{"compound": "Ni₂Pt₇Zn₇Ga₂ intermetallic", "space_group": "Cmmm", "system": "(010) surface, NSP calculation", "method": "DFT-r2SCAN", "surface energy per unit area [J/m2]": 1.62}
{"compound": "Cs2ZnSi4", "space_group": "Fddd", "system": "(011) surface", "method": "DFT-r2SCAN", "remark": "perhaps lowered by a distortion", "surface energy per unit area [J/m2]": 0.14}
{"compound": "NdThB2CN3", "space_group": "R32", "system": "(01-12) surface", "method": "DFT-r2SCAN", "surface energy per unit area [J/m2]": 1.41}
{"compound": "Lu₂ZnSe₄ (lutetium zinc selenide)", "space_group": "Fd3̄m", "system": "(100) surface", "method": "DFT-r2SCAN", "remark": "may be polar", "surface energy per unit area [J/m2]": 0.68}
{"compound": "LiRhAl2", "space_group": "Cmme", "system": "(111) surface", "method": "DFT-r2SCAN", "surface energy per unit area [J/m2]": 1.22}
{"compound": "La₂ScAlO₆ (lanthanum scandium aluminum oxide)", "space_group": "P2₁/c", "system": "(010) surface", "method": "DFT-r2SCAN", "surface energy per unit area [J/m2]": 1.37}
{"compound": "Ta4Nb3Te14", "space_group": "Ama2", "system": "(100) surface", "method": "r2SCAN+rVV10", "surface energy per unit area [J/m2]": 0.15}
{"compound": "antiperovskite Co₃InN (211) surface", "method": "DFT-r2SCAN", "surface energy per unit area [J/m2]": 1.64}